compound & symmetry & system & method & remark & result & experiment \\
\hline
P42/nmc tetragonal Hf₀.₅Zr₀.₅O₂, Er on 6.25% of cation sites, compensating O vacancies on 1.56% of O sites & - & cell and ions relaxed to zero stress, single Hf₁₅Zr₁₅Er₂O₆₃ SQS cell & PBEsol & not checked against measurements & ε_∞ (mean) 5.32 & - \\
amorphous HfAl2O5 & - & reaction Al-O + H2O → Al-OH + H-O of one molecule with one Al-O bond, at one 1.75 Å bond picked as typical, with the attacked Al bonded to 4 O, and the leaving O to 1 Al and 2 Hf at angles of 96° and 126° to the bond & PBE0-D3(BJ) on r²SCAN+rVV10 geometries & not checked against measurements; a learned potential made the glass; other bonds change too; the search is unsure in glasses with a metal; includes a lasting rearrangement of the glass & pre-reaction complex (PRC) formation energy from the free gas molecule and the empty glass host 0.66 eV & - \\
CF₃CHO adsorbed on the Ir(111) surface & - & - & RPBE//rev-vdW-DF2 & the same calculation in rev-vdW-DF2 missed its lab check & adsorption energy E_ads (negative = bound) -0.02 eV; formation energy referenced to gas-phase H₂O, CH₄, HF and H₂ 5.29 eV & - \\
2H-WS₂ (P63/mmc) with a substitutional Ta_W density of 3.7×10²⁰ cm⁻³ (2% of the W sublattice) & - & layered bulk, neutral dopants in a periodic supercell, undoped r2SCAN+rVV10 lattice parameters, without SOC & LAK on r²SCAN+rVV10 geometries & not checked against measurements & E_VBM − E_F 0.255 eV; conduction band minimum relative to the Fermi level 1.417 eV & - \\
pristine W(110) & - & reaction [C2H3O2]* + Ta(NMe2)5 → NMe2* + [C2H3O2]Ta(NMe2)4* (Ta(NMe2)5 = pentakis(dimethylamido)tantalum) at a full inhibitor layer of acetic acid (bound by AcOH → C2H3O2* + ½ H2; 7.4 per nm²), less one molecule per cell,, 1.48 nm² periodic slab, gas held at 10 Pa & transition-state theory on r²SCAN+rVV10 & not checked against measurements; from a constrained structure, not a true saddle; the final products' energy is unknown; with estimated vibrations & log10 of net reaction events per site per second at 150 °C, disregarding competing reactions -96.0; log10 of net reaction events per site per second at 250 °C, disregarding competing reactions -78.9; log10 of net reaction events per site per second at 350 °C, disregarding competing reactions -67.2 & - \\
FSG dielectric (SiOF) with [F] = 7 at.% (Si₃₆F₈O₆₈) & - & reaction Si-O + NH3 → Si-NH2 + H-O of one molecule with one Si-O bond, site-averaged over 3 representative bonds & r²SCAN on r²SCAN+rVV10 geometries & barely checked against measurements; the glass is a bond-switching model; probably about 0.2 eV too low, to judge by coupled cluster on molecules; at some sites it includes the molecule's move from another atom, where it may react more easily & ΔE‡ relative to the molecule's lowest minimum beside the bond 1.88 eV & - \\
vacancy-compensated Co-doped Pca2₁ Hf₀.₅Zr₀.₅O₂, Co on 6.25% of cation sites and vacancies on 3.12% of O sites & - & zero stress, one Hf₁₅Zr₁₅Co₂O₆₂ SQS supercell, coherent switching path through the t-phase & r²SCAN+rVV10 & the tetragonal structure is distorted & transition-state volume per cation 33.28 Å^3; calculated band gap (at the transition state) 1.79 eV & - \\
WN & Pm3̄m & interstitial Al (Alᵢ) & PBEsol on r²SCAN geometries & not checked against measurements & heat of solution of Al from bulk aluminum -1.60 eV & - \\
amorphous Si3N4 with 4.3 NH2 and 4.3 NH per nm² & - & reaction N-H* + SiH(NMe2)3 → N-SiH(NMe2)2* + HNMe2 (SiH(NMe2)3 = tris(dimethylamino)silane), 1.16 nm² cell, gas at 10 Pa & transition-state theory on ωB97M-V//r²SCAN+rVV10 & r2SCAN+rVV10 missed its lab check on sticking probabilities; its edge-sharing tetrahedra may be unusually reactive; one patch of a glass that a learned potential made; the adsorbed and transition states count from slightly different forms of the surface; the slab has a lower form & log10 of net reaction events per site per second at 150 °C, disregarding competing reactions -8.6; log10 of net reaction events per site per second at 250 °C, disregarding competing reactions -7.4; log10 of net reaction events per site per second at 350 °C, disregarding competing reactions -6.6; log10 of net reaction events per site per second at 450 °C, disregarding competing reactions -6.1 & - \\
(101) surface of α-cristobalite SiO₂ with 4.9 NH₂ groups per nm² & - & band of the wag of NH2 bonded to Si (mixed with the Si-N stretch of NH2 bonded to Si; 2 modes per cell) at the reacting site after the step N-H* + HfCl4 → N-HfCl3* + HCl, computational cell 1.6 nm² in area & r²SCAN+rVV10 & one of several forms of this termination; the product may have lower forms; less sure, as it couples to atoms that were held & fraction of the band's vibrational character from the assigned motion 70 % & - \\
gaseous SiFClBr2⁺ & - & doublet, cation of: dibromochlorofluorosilane & ωB97X-D3(BJ) & - & Si Hirshfeld charge 0.49 e; F Hirshfeld charge -0.12 e; Cl Hirshfeld charge 0.07 e; net charge on each Br atom from Hirshfeld population analysis 0.28 e; Hirshfeld spin population on the Si atom 0.01; Hirshfeld spin population on the F atom 0.00 & - \\
Si(111) with one H on each top Si atom & - & etch step (*Si)3SiH + HF(g) → (*Si)2SiHF + *SiH (HF breaking the Si-Si back bond), periodic surface cell, 1.15 nm² in area & transition-state theory on HSE06-D3(BJ)//r²SCAN+rVV10 & r2SCAN+rVV10 missed its lab check on barriers & log10(rate/s⁻¹) per free site, from the gas at 1 Torr and 25 °C -27.2; log10(rate/s⁻¹) per free site, from the gas at 1 Torr and 250 °C -14.1; log10(rate/s⁻¹) per free site, from the gas at 1 Torr and 600 °C -7.1; base-10 logarithm of the forward rate constant in s⁻¹ at 25 °C, with the adsorbed state as the initial state -20.3 & - \\
*SiHCl₂ → *SiCl₂ + *H on the Co/Si-terminated CoSi₂(110) facet & - & - & RPBE//rev-vdW-DF2 & - & activation energy from the adsorbed reactant 0.09 eV & - \\
GaH₂⁺ formation from gaseous GaH₂Br⁺ by neutral loss of Br & - & - & ωB97M-V//ωB97X-D3(BJ) & not checked against measurements & D(0 K) 0.77 eV & - \\
second transition state in the aqueous cleavage of the Si-C bond of Si(OH)3-CH2SiH3 (a cluster model of SiC or SiCO) by acid hydrolysis with H3O⁺ & - & 3 further explicit waters, etchant at 1 mol/L, dissociative path; at this point: Si-C breaks and H transfer & B3LYP-D4/C-PCM & - & Si-C bond distance (bond to the leaving group) 2.385 Å; imaginary-mode frequency ν_i (magnitude) 485 1/cm & - \\
bare TiN(100) & - & reaction [C2H5O]* + MoOCl4 → Cl* + [C2H5O]MoOCl3 at a full inhibitor layer of ethanol (bound by EtOH → C2H5O* + ½ H2; 6.7 per nm²), less one molecule per cell,, 1.78 nm² cell, gas at 10 Pa & transition-state theory on r²SCAN+rVV10 & not checked against measurements; no saddle was found; the products lie above the transition state; with estimated vibrations & log10 γ (γ = reaction probability per collision) at 400 °C 0.0 & - \\
rupture of the Si–N linkage upon OH⁻ attack on Si(NH₂)₃–NHSiH₃ (a molecular model of silicon nitride) in aqueous media & - & 1 M etchant, 3 more waters treated explicitly, associative channel & r²SCAN-D4/SMD//B3LYP-D4 & this method missed its lab check; the change with temperature is unreliable; ωB97M-V's Si-N barriers are far below those from measured etch rates & per-bond log10 TST rate (rate in s⁻¹) for 1 M etchant at T = 80 °C 2.3 & - \\
amorphous HfO2 with 6.7 OH per nm² & - & reaction SiMe3(NMe2) → SiMe3* + NMe2* (with further changes of bonds; SiMe3(NMe2) = (dimethylamino)trimethylsilane), 1.19 nm² cell & HSE06-D3(BJ)//r²SCAN+rVV10 & not checked against measurements; one patch of a glass that a learned potential made; other bonds change too & ΔE, separated reactants → adsorbed products, annealed surface -1.51 eV & - \\
amorphous In-Ga oxide (In:Ga = 1:1) & - & Ga atom (bonded to 4 O; 3.91 Å from the defect) at an O vacancy holding two H (charge +2; as one H on metal and a hydroxyl; the missing O was bonded to 1 In and 2 Ga; nearest metals Ga at 1.8 Å, Ga at 1.9 Å, In at 2.4 Å, Ga at 3.4 Å and In at 3.8 Å) & HSE06 on r²SCAN geometries & such values missed their lab check; a learned potential made the glass & ⁷¹Ga quadrupole coupling C_Q (eQV_zz/h) 25.8 MHz & - \\
gas-phase dissociation ZnMe(OSiH3)⁺ → ZnMe + SiH3O⁺ (rearranged) & - & - & ωB97M-V//ωB97X-D3(BJ) & not checked against measurements & D(0 K) 0.95 eV & - \\
transition state for SiCl₃(CH₂CH₂CH₃) + Si(NH₂)₄ → Si(NH₂)₃(NHSiCl₂(CH₂CH₂CH₃)) + HCl in the gas phase & - & singlet path, step 2 of 2; second reactant: a molecular model of an amino group; surface modeled: silicon nitride & ωB97X-D3(BJ) & - & d(H–Cl) for the bond formed by the reaction 1.63 Å; H-Cl Mayer bond order (bond formed by the reaction) 0.53 & - \\
Cl atom at a Σ9 [11̄0] asymmetric tilt boundary with (111)/(1̄1̄5) boundary planes in fcc Cu & - & one solute per 1.00 nm² of boundary area & r²SCAN & not checked against measurements & surface segregation energy from a substitutional site in bulk Cu, solute left at its as-cleaved site (negative if bound) -3.14 eV & - \\
monoclinic (P21/c) Hf0.5Zr0.5O2 with Y on 12.5% of the cation sites and Nb on 12.5% of the cation sites & - & stress-free, one quasi-random Hf12Zr12Y4Nb4O64 cell & r²SCAN & not checked against measurements & total energy relative to the ferroelectric orthorhombic phase (Pca21) -35.4 meV per formula unit & - \\
ZnInGaO4 & R3m & F on O's site, on the 3a site with 1 Ga + 3 Zn neighbours at a mean 1.98 Å & r²SCAN & - & QTAIM charge of the F atom with the defect in the +1 charge state -0.80 e & - \\
1,2,4-triazole adsorbed on Mo(110), with half a layer of O in threefold hollows (2×1) & - & intact molecule, surface coverage 0.89 nm^-2 & vdW-DF2 & - & shortest bond length between an N atom of the adsorbate and an Mo atom of the surface 2.37 Å & - \\
single Ru adatom on the Ta(110) surface whose outermost layer is one-quarter Ag & - & - & transition-state theory on RPBE with r²SCAN+rVV10's prefactor & not checked against measurements; the added element's arrangement is assumed & adatom hop rate per path along the easy diffusion direction at 25 °C 6.5e-14 s⁻¹; adatom hop rate per path along the easy diffusion direction at 100 °C 9.2e-09 s⁻¹; adatom hop rate per path along the easy diffusion direction at 250 °C 0.0068 s⁻¹; adatom hop rate per path along the easy diffusion direction at 400 °C 12 s⁻¹ & - \\
TiN(001)/a-SiO₂/TiN(001) sandwich structure with 1.7 additional oxygen atoms per square nanometre & - & interface index 1 & HSE06 & one small model of the interface; this method failed its lab check on electron barriers & E_F − E_VBM of the oxide 4.82 eV & - \\
gas-phase dissociation BCl2(O2CH)⁺ → BCl2 + O2CH⁺ (rearranged) & - & - & ωB97M-V//ωB97X-D3(BJ) & not checked against measurements & D(0 K) 2.60 eV & - \\
m-ZrO₂(001) surface hydroxylated with 7.5 bridge-bonded OH per nm² & - & reaction O-Hf(NEtMe)3* + H2O → O-Hf(NEtMe)2(OH)* + HNEtMe (co-reactant's ligand exchange; following O-H* + Hf(NEtMe)4 → O-Hf(NEtMe)3* + HNEtMe; the grafted Hf is bonded to two O and one OH of the surface), slab model with a 1.07 nm² lateral cell & transition-state theory on RPBE//r²SCAN+rVV10 & r2SCAN+rVV10 missed its lab check on barriers; a higher saddle may lie on the way; the barrier may be largely the molecule's release from another site & log10(rate/s⁻¹) per free site from the gas at 1 Torr, 100 °C -5.5; log10(rate/s⁻¹) per free site from the gas at 1 Torr, 200 °C -4.0; log10(rate/s⁻¹) per free site from the gas at 1 Torr, 300 °C -3.0; log10(rate/s⁻¹) per free site from the gas at 1 Torr, 400 °C -2.3; base-10 logarithm of the rate constant (s⁻¹) at 100 °C, with the adsorbed state as the initial state 3.0; base-10 logarithm of the rate constant (s⁻¹) at 200 °C, with the adsorbed state as the initial state 5.0 & - \\
bare Ru(0001) surface & - & C atom (bonded to 2 H and 2 C; 3.7 Å above the adsorbate-free surface's top heavy atom; one of 3 alike) of intact adsorbed HexSH, 0.99 nm⁻² coverage & r²SCAN on r²SCAN+rVV10 geometries & at best metastable, as a reacted form is lower & atoms-in-molecules (AIM) charge on C in the ground state 0.03 e; Bader charge on C in the core-hole state, including the charge of the hole -1.06 e; Bader electrons gained by the adsorbate upon core-hole creation (overestimates the charge transfer) 0.39; full span of initial-state C 1s XPS shifts within the set of like atoms (highest − lowest) 0.28 eV & - \\
CrB-type VB & Cmcm & - & r²SCAN+rVV10//rev-vdW-DF2 & not checked against measurements & formation enthalpy -0.93 eV/atom & formation enthalpy = -138.49 kJ/mol (298 K) \\
rutile TiO2 with 1 Be for Ti and 2 F for O in 16 formula units & - & lowest arrangement found, stress-free, space group P1 & r²SCAN+rVV10 & not checked against measurements; the rutile cell is partly reconstructed; the rutile cell can't hold a distortion that may lower it & mean titanium–ligand distance 1.943 Å; min. Ti bond length 1.791 Å; Ti-site ECoN 5.8; maximum displacement of titanium atoms from their ideal sites 0.23 Å; mean beryllium–ligand distance 1.637 Å; min. Be bond length 1.603 Å & - \\